HSEsol run on Cs2MgSe2 in Ibam finished: calculated E_gap = 3.2 eV
DFT-PBE run on CoAuS2 in R-3m finished: mean atomic volume = 17 Å^3/atom
DFT (r2SCAN) run on LaPt₃Ge₂ in P6/mmm, #191 finished: formation enthalpy = -0.7 eV per atom
r²SCAN+rVV10 run on NaNiRuF6 in P312 finished: crystallographic density D_x = 4.77 g cm⁻³, cohesive energy of the solid = 4.24 eV per atom
DFT (r2SCAN) run on ScRhSiH in Pnma, #62 finished: crystallographic density D_x = 6.01 g cm⁻³, cohesive energy of the solid = 4.99 eV per atom, density of states at the Fermi level = 0.53 per eV per atom
r²SCAN+rVV10 run on CaNi₄Sn in Cmmm, #65 finished: mean atomic volume = 15 Å^3/atom
hybrid DFT (HSE06) run on NaBiTc₂O₆ in R3, #146 finished: maximum atomic magnetic moment μ_max = 1.64 Bohr magnetons, spontaneous magnetization = 0.00 T, energetic preference for ferromagnetism over the lowest-lying alternative ordering = -178 meV per magnetic atom
hybrid DFT (HSE06) run on RbKPd in F4̄3m, #216 finished: calculated E_gap = 0.9 eV
hybrid DFT (HSE06) run on Bi₂Mn₂S₅ in R3̄m, #166 finished: maximum atomic magnetic moment μ_max = 4.23 Bohr magnetons, spontaneous magnetization = 0.00 T
r²SCAN+U run on CuMnF₄ in I4/mcm, #140 finished: crystallographic density D_x = 4.78 g cm⁻³, energy above the convex hull of competing phases = -5 meV atom⁻¹
r²SCAN+U run on GdCrO4 in I41/amd finished: crystallographic density D_x = 5.56 g cm⁻³, energy above the convex hull of competing phases = -6 meV atom⁻¹
r²SCAN+U run on NiPO4 in Cmcm finished: maximum atomic magnetic moment μ_max = 1.76 Bohr magnetons, spontaneous magnetization = 0.49 T, abs((N_↑ − N_↓)/(N_↑ + N_↓)) at E_F = 32 %, energetic preference for ferromagnetism over the lowest-lying alternative ordering = 14.3 meV per magnetic atom
DFT (r2SCAN) run on Pd₂Sn₃Sb in R3m, #160 finished: mean atomic volume = 23 Å^3/atom
DFT (r2SCAN) run on Yb₂Al₃Si₃ in Amm2, #38 finished: crystallographic density D_x = 5.66 g cm⁻³, energy above the convex hull of competing phases = 67 meV atom⁻¹, cohesive energy of the solid = 4.00 eV per atom, density of states at the Fermi level = 0.46 per eV per atom
DFT (r2SCAN) run on europium monosilicide (EuSi) in Cmcm, #63 finished: formation enthalpy = -0.7 eV per atom
DFT (r2SCAN) run on Pb₂Ru₂O₇ in P2/c, #13 finished: maximum atomic magnetic moment μ_max = 1.32 Bohr magnetons, spontaneous magnetization = 0.00 T, energetic preference for ferromagnetism over the lowest-lying alternative ordering = -222 meV per magnetic atom
hybrid DFT (HSE06) run on PtTiO₄ in Imma, #74 finished: net magnetic moment μ = 0.0 μB per atom
r²SCAN+rVV10 run on BaCuSb in P6₃/mmc, #194 finished: formation enthalpy = -0.8 eV per atom
r²SCAN+rVV10 run on Tl₂HgSiS₄ in I4̄2m, #121 finished: calculated E_gap = 1.4 eV
DFT (r2SCAN) run on CrFeAs in P6̄2m, #189 finished: crystallographic density D_x = 6.97 g cm⁻³, energy above the convex hull of competing phases = 127 meV atom⁻¹, cohesive energy of the solid = 3.82 eV per atom, density of states at the Fermi level = 0.70 per eV per atom
hybrid DFT (HSE06) run on cubic barium hafnium sulfide finished: calculated direct gap E_g^dir = 1.87 eV
DFT (r2SCAN) run on ZrPd₂Zn in Fm3̄m, #225 finished: modulus of rigidity (G) = 25 GPa, Young's modulus of elasticity = 70 GPa
r²SCAN+rVV10 run on yttrium sesquitelluride (Y₂Te₃) in Pnma, #62 finished: crystallographic density D_x = 5.79 g cm⁻³, energy above the convex hull of competing phases = 44 meV atom⁻¹, cohesive energy of the solid = 4.88 eV per atom
r²SCAN+rVV10 run on Ta₂NbB₃S₂ in P3m1, #156 finished: calculated E_gap = 0.0 eV
r²SCAN+rVV10 run on Zr₃Se₂S₄ in P3m1, #156 finished: mean atomic volume = 24 Å^3/atom
DFT (r2SCAN) run on CaMnPb in P6̄2m, #189 finished: net magnetic moment μ = 0.0 μB per atom
r²SCAN+U run on Ti₂TcO₆ in P3̄1m, #162 finished: mean atomic volume = 10 Å^3/atom
DFT (r2SCAN) run on strontium gadolinium tantalate (Sr₂GdTaO₆) in I4/m, #87 finished: crystallographic density D_x = 7.03 g cm⁻³, energy above the convex hull of competing phases = 21 meV atom⁻¹, cohesive energy of the solid = 6.66 eV per atom
DFT-PBE run on Eu₃Ga₅ in Cmcm, #63 finished: crystallographic density D_x = 7.07 g cm⁻³, energy above the convex hull of competing phases = -10 meV atom⁻¹, cohesive energy of the solid = 2.93 eV per atom, density of states at the Fermi level = 0.71 per eV per atom
DFT-PBE run on Ag3CaMn4O12 in Im-3 finished: crystallographic density D_x = 6.27 g cm⁻³, energy above the convex hull of competing phases = 121 meV atom⁻¹, cohesive energy of the solid = 4.42 eV per atom, density of states at the Fermi level = 0.16 per eV per atom
r²SCAN+rVV10 run on Ag₂La₂MgTe₅ in R3m, #160 finished: net magnetic moment μ = 0.0 μB per atom
PBE force theorem run on NaMnSb in P4/nmm, transition: Néel finished: paramagnetic Curie temperature θ_p (force theorem) = -2101 K, force-theorem magnon bandwidth = 102 meV, spin-wave velocity c from force-theorem calculations = 18.7 km s⁻¹